We ran scalar-relativistic LDA on the isolated neutral Te–Bi diatomic system (lowest-energy electronic solution found, head-on encounter, energy as ECM) (remark: not checked against measurements) and found that its distance of closest approach at 300 eV is 1.052 Å, its distance of closest approach at 1000 eV is 0.789 Å and its distance of closest approach at 3000 eV is 0.578 Å.

When the isolated neutral O–Cd diatomic system (lowest-energy electronic solution found, head-on encounter, energy as ECM) is calculated with scalar-relativistic Hartree-Fock (remark: not checked against measurements), the distance of closest approach at 1000 eV is 0.4599 Å and the distance of closest approach at 3000 eV is 0.2975 Å.

We ran scalar-relativistic ωB97M-V on the isolated neutral P–Ag diatomic system (lowest-energy electronic solution found, head-on encounter, energy as ECM) (remark: not checked against measurements) and found that its distance of closest approach at 1 eV is 1.800 Å, its distance of closest approach at 3 eV is 1.692 Å, its distance of closest approach at 10 eV is 1.497 Å, its distance of closest approach at 30 eV is 1.267 Å, its distance of closest approach at 100 eV is 1.009 Å and its distance of closest approach at 300 eV is 0.789 Å.

We ran scalar-relativistic ωB97M-V on the isolated neutral Sn–Au diatomic system (lowest-energy electronic solution found, head-on encounter, energy as ECM) (remark: not checked against measurements) and found that its distance of closest approach at 1 eV is 2.001 Å, its distance of closest approach at 3 eV is 1.916 Å, its distance of closest approach at 10 eV is 1.749 Å, its distance of closest approach at 30 eV is 1.539 Å, its distance of closest approach at 100 eV is 1.273 Å and its distance of closest approach at 300 eV is 1.018 Å.

When an isolated pair of neutral Li and Rh atoms (lowest electronic state found, head-on collision, by centre-of-mass energy) is calculated with scalar-relativistic CCSD(T) (remark: not checked against measurements), the distance of closest approach at 1 eV is 1.535 Å, the distance of closest approach at 3 eV is 1.359 Å, the distance of closest approach at 10 eV is 1.139 Å, the distance of closest approach at 30 eV is 0.932 Å, the distance of closest approach at 100 eV is 0.696 Å and the distance of closest approach at 300 eV is 0.4971 Å.

When an isolated pair of neutral Br and Nb atoms (lowest electronic state found, head-on collision, by centre-of-mass energy) is calculated with scalar-relativistic ωB97M-V (remark: not checked against measurements), the distance of closest approach at 1000 eV is 0.630 Å and the distance of closest approach at 3000 eV is 0.4529 Å.

We ran scalar-relativistic CCSD(T) on the isolated neutral In–Hf diatomic system (lowest-energy electronic solution found, head-on encounter, energy as ECM) (remark: not checked against measurements; lacks spin-orbit coupling, which matters here) and found that its distance of closest approach at 30 eV is 1.534 Å and its distance of closest approach at 100 eV is 1.228 Å.

When the isolated neutral Cl–Ta diatomic system (lowest-energy electronic solution found, head-on encounter, energy as ECM) is calculated with scalar-relativistic MP2 (remark: not checked against measurements; lacks spin-orbit coupling, which matters here; less sure, as one determinant describes the pair poorly), the distance of closest approach at 1 eV is 1.705 Å and the distance of closest approach at 3 eV is 1.646 Å.

We ran scalar-relativistic PBE0 on the isolated neutral Mg–Os diatomic system (lowest-energy electronic solution found, head-on encounter, energy as ECM) (remark: not checked against measurements) and found that its distance of closest approach at 300 eV is 0.773 Å, its distance of closest approach at 1000 eV is 0.546 Å and its distance of closest approach at 3000 eV is 0.3775 Å.

When the isolated neutral S–Sc diatomic system (lowest-energy electronic solution found, head-on encounter, energy as ECM) is calculated with scalar-relativistic ωB97M-V (remark: not checked against measurements), the distance of closest approach at 1 eV is 1.630 Å, the distance of closest approach at 3 eV is 1.571 Å, the distance of closest approach at 10 eV is 1.430 Å, the distance of closest approach at 30 eV is 1.209 Å, the distance of closest approach at 100 eV is 0.941 Å and the distance of closest approach at 300 eV is 0.701 Å.

We ran scalar-relativistic PBE0 on the isolated neutral V–Te diatomic system (lowest-energy electronic solution found, head-on encounter, energy as ECM) (remark: not checked against measurements) and found that its distance of closest approach at 1000 eV is 0.612 Å and its distance of closest approach at 3000 eV is 0.4304 Å.

When the isolated neutral Sc–Rb diatomic system (lowest-energy electronic solution found, head-on encounter, energy as ECM) is calculated with scalar-relativistic LDA (remark: not checked against measurements), the distance of closest approach at 1 eV is 2.218 Å, the distance of closest approach at 3 eV is 1.980 Å, the distance of closest approach at 10 eV is 1.682 Å, the distance of closest approach at 30 eV is 1.392 Å, the distance of closest approach at 100 eV is 1.072 Å and the distance of closest approach at 300 eV is 0.810 Å.

We ran scalar-relativistic r2SCAN on the isolated neutral B–Pb diatomic system (lowest-energy electronic solution found, head-on encounter, energy as ECM) (remark: not checked against measurements) and found that its distance of closest approach at 300 eV is 0.653 Å, its distance of closest approach at 1000 eV is 0.4385 Å and its distance of closest approach at 3000 eV is 0.2859 Å.

When the isolated neutral Na–Ta diatomic system (lowest-energy electronic solution found, head-on encounter, energy as ECM) is calculated with scalar-relativistic CCSD(T) (remark: not checked against measurements), the distance of closest approach at 300 eV is 0.735 Å, the distance of closest approach at 1000 eV is 0.524 Å and the distance of closest approach at 3000 eV is 0.3601 Å.

We ran scalar-relativistic ωB97M-V on the isolated neutral Ba–Re diatomic system (lowest-energy electronic solution found, head-on encounter, energy as ECM) (remark: not checked against measurements; lacks spin-orbit coupling, which matters here) and found that its distance of closest approach at 1 eV is 2.113 Å, its distance of closest approach at 3 eV is 1.969 Å, its distance of closest approach at 10 eV is 1.758 Å, its distance of closest approach at 30 eV is 1.532 Å and its distance of closest approach at 100 eV is 1.264 Å.

When the isolated neutral Ag–Re diatomic system (lowest-energy electronic solution found, head-on encounter, energy as ECM) is calculated with scalar-relativistic PBE0 (remark: not checked against measurements; lacks spin-orbit coupling, which matters here), the distance of closest approach at 1 eV is 2.114 Å, the distance of closest approach at 3 eV is 1.972 Å, the distance of closest approach at 10 eV is 1.742 Å, the distance of closest approach at 30 eV is 1.484 Å and the distance of closest approach at 100 eV is 1.203 Å.

When an isolated neutral B–B atom pair (lowest-energy electronic solution found, head-on encounter, energy as ECM) is calculated with scalar-relativistic LDA (remark: not checked against measurements), the distance of closest approach at 1000 eV is 0.1618 Å and the distance of closest approach at 3000 eV is 0.0777 Å.

We ran scalar-relativistic r2SCAN on an isolated pair of neutral K and Rb atoms (lowest electronic state found, head-on collision, by centre-of-mass energy) (remark: not checked against measurements) and found that its distance of closest approach at 1000 eV is 0.545 Å and its distance of closest approach at 3000 eV is 0.3734 Å.

When the isolated neutral C–Cl diatomic system (lowest-energy electronic solution found, head-on encounter, energy as ECM) is calculated with scalar-relativistic MP2 (remark: not checked against measurements), the distance of closest approach at 1000 eV is 0.3079 Å and the distance of closest approach at 3000 eV is 0.1786 Å.

When an isolated pair of neutral Br and Kr atoms (lowest electronic state found, head-on collision, by centre-of-mass energy) is calculated with scalar-relativistic Hartree-Fock (remark: not checked against measurements), the distance of closest approach at 1000 eV is 0.621 Å and the distance of closest approach at 3000 eV is 0.4353 Å.

We ran scalar-relativistic Hartree-Fock on an isolated pair of neutral Sc and La atoms (lowest electronic state found, head-on collision, by centre-of-mass energy) (remark: not checked against measurements) and found that its distance of closest approach at 3 eV is 2.182 Å, its distance of closest approach at 10 eV is 1.808 Å, its distance of closest approach at 30 eV is 1.488 Å, its distance of closest approach at 100 eV is 1.152 Å, its distance of closest approach at 300 eV is 0.875 Å and its distance of closest approach at 1000 eV is 0.612 Å.

We ran scalar-relativistic LDA on the isolated neutral C–Pb diatomic system (lowest-energy electronic solution found, head-on encounter, energy as ECM) (remark: not checked against measurements; lacks spin-orbit coupling, which matters here) and found that its distance of closest approach at 1 eV is 1.512 Å, its distance of closest approach at 3 eV is 1.450 Å, its distance of closest approach at 10 eV is 1.316 Å, its distance of closest approach at 30 eV is 1.130 Å and its distance of closest approach at 100 eV is 0.888 Å.

We ran scalar-relativistic PBE0 on an isolated pair of neutral Ar and I atoms (lowest electronic state found, head-on collision, by centre-of-mass energy) (remark: not checked against measurements) and found that its distance of closest approach at 1000 eV is 0.600 Å and its distance of closest approach at 3000 eV is 0.4047 Å.

We ran scalar-relativistic ωB97M-V on an isolated pair of neutral Cs and Lu atoms (lowest electronic state found, head-on collision, by centre-of-mass energy) (remark: not checked against measurements) and found that its distance of closest approach at 1000 eV is 0.745 Å and its distance of closest approach at 3000 eV is 0.550 Å.

We ran scalar-relativistic PBE0 on the isolated neutral Ga–Mo diatomic system (lowest-energy electronic solution found, head-on encounter, energy as ECM) (remark: not checked against measurements) and found that its distance of closest approach at 1 eV is 1.992 Å, its distance of closest approach at 3 eV is 1.842 Å, its distance of closest approach at 10 eV is 1.605 Å, its distance of closest approach at 30 eV is 1.362 Å, its distance of closest approach at 100 eV is 1.081 Å and its distance of closest approach at 300 eV is 0.836 Å.

We ran scalar-relativistic CCSD(T) on an isolated pair of neutral Si and Ru atoms (lowest electronic state found, head-on collision, by centre-of-mass energy) (remark: not checked against measurements) and found that its distance of closest approach at 1000 eV is 0.525 Å and its distance of closest approach at 3000 eV is 0.3551 Å.

We ran scalar-relativistic CCSD(T) on the isolated neutral Mn–Te diatomic system (lowest-energy electronic solution found, head-on encounter, energy as ECM) (remark: not checked against measurements; less sure, as one determinant describes the pair poorly) and found that its distance of closest approach at 30 eV is 1.408 Å.

We ran scalar-relativistic MP2 on the isolated neutral He–In diatomic system (lowest-energy electronic solution found, head-on encounter, energy as ECM) (remark: not checked against measurements) and found that its distance of closest approach at 1000 eV is 0.2809 Å and its distance of closest approach at 3000 eV is 0.1587 Å.

We ran scalar-relativistic Hartree-Fock on the isolated neutral Mn–Rh diatomic system (lowest-energy electronic solution found, head-on encounter, energy as ECM) (remark: not checked against measurements) and found that its distance of closest approach at 3000 eV is 0.4203 Å.

We ran scalar-relativistic MP2 on the isolated neutral Li–O diatomic system (lowest-energy electronic solution found, head-on encounter, energy as ECM) (remark: not checked against measurements) and found that its distance of closest approach at 1000 eV is 0.1555 Å and its distance of closest approach at 3000 eV is 0.0748 Å.